First-principles data

α-cristobalite SiO2(101) with 4.9 single silanols per nm², etch step (*NH)(*O)2SiF + HF(g) + H2O(g) → (*NH)(*O)SiF2 + *OH + H2O(g) (HF breaking the Si-O back bond, with H2O as the proton's relay; NH in place of one of the site's O neighbours), 1.63 nm² cell | RPBE//r2SCAN+rVV10 (remark: not checked against measurements) | simultaneous adsorption energy of both reactant molecules (below zero when bound) -0.71 eV | reaction energy from separated reactants to separated products 0.48 eV | overall reaction energy at the best site identified (reactants and products both separated) -0.05 eV | ΔE (separated reactants → adsorbed products) 0.13 eV
β-Si3N4(0001) with NH2 and NH coverages of 6.0 and 6.0 nm⁻², etch step (*N)2(*NH)Si(OH) + HF(g) + H2O(g) → (*N)2SiF(OH)···*NH2 + H2O(g) (HF adding across the Si-N back bond (to *NH), with H2O as the proton's relay), in-plane cell area of 1.50 nm² | rev-vdW-DF2//r2SCAN+rVV10 (remark: not checked against measurements) | simultaneous adsorption energy of both reactant molecules (below zero when bound) -1.23 eV | reaction energy from separated reactants to separated products 0.65 eV | overall reaction energy at the best site identified (reactants and products both separated) 0.40 eV | ΔE (separated reactants → adsorbed products) -0.02 eV
Si(111) with a full layer of H, one on each top Si atom, etch step (*Si)SiHF2 + HF(g) + H2O(g) → *SiH + H2O(g) + SiHF3(g) (HF breaking the last Si-Si back bond, with H2O as the proton's relay), cell area 1.15 nm² | HSE06-D3(BJ)//r2SCAN+rVV10 (remark: not checked against measurements) | joint adsorption energy of both molecules prior to reaction, with negative values for bound states -0.77 eV | reaction energy from the separated reactants to the separated products -1.17 eV | ΔE_rxn (separated reactants → adsorbed products, before desorption) -1.57 eV | combined desorption energy of the two gas-phase products 0.40 eV
Ge(100)(2×1) with two H atoms per dimer (one on each Ge), etch step (*Ge)2(*GeH)GeH + HF(g) + H2O(g) → (*Ge)2GeHF + *GeH2 + H2O(g) (HF breaking the Ge-Ge dimer bond, with H2O as the proton's relay), in-plane cell area of 1.28 nm² | rev-vdW-DF2//r2SCAN+rVV10 (remark: not checked against measurements) | simultaneous adsorption energy of both reactant molecules (below zero when bound) -0.70 eV | reaction energy from separated reactants to separated products -0.28 eV | ΔE (separated reactants → adsorbed products) -0.60 eV | desorption energy E_des of the volatile product 0.31 eV